Computed values

formula	system	theory	remark	adsorption energy penalty vs. the clean surface (positive = weaker binding) [eV]
atomic iodine adsorbed on the Ru(0001) surface with 2.5 preadsorbed acetylacetonate ligands per nm²	1.59 nm² cell, acac: acetylacetonate	r²SCAN+rVV10//rev-vdW-DF2	the same calculation in rev-vdW-DF2 missed its lab check on clean surfaces; the clean surface's cell may differ in width	0.33